Calculations on an unsupported 6-cation-layer (001) slab cleaved from ferroelectric o-HfO2 (Pca21) (polar axis c, each side gains 1 HF for every 26 Å² cell, face names follow the film's polarization when cut) with PBEsol on r2SCAN+rVV10 geometries (remark: not checked against measurements; the film left that phase as it relaxed, and what it became depends on the search) yield a surface excess energy per unit area relative to the parent crystal and gaseous HF at 0 K, averaged over both sides of 0.070 J/m^2 and an excess energy over the bulk monoclinic (P21/c) polymorph and free HF molecules at 0 K of 79.1 meV per cation.
Calculations on a free-standing (0001) film of 6 cation layers cut from wurtzite (P63mc) GaN (2×2 cell, with 4 × (F⁻ added on the positive face and H⁺ added on the negative face) per 35 Å² cell) with PBEsol on r2SCAN+rVV10 geometries (remark: not checked against measurements; the relaxation didn't fully converge; unsure, as the film's gap is nearly or fully closed in r2SCAN+rVV10; includes the effect of the field from its faces' net charge) yield a surface excess energy per unit area relative to the parent crystal and gaseous HF at 0 K, averaged over both sides of 0.274 J/m^2, a 0 K formation energy E_form relative to wurtzite bulk (P63mc) and HF(g) of 50.1 meV per cation and an E_ads per charge pair put on the faces of the bare film by taking up HF (negative if favourable) of -3.081 eV.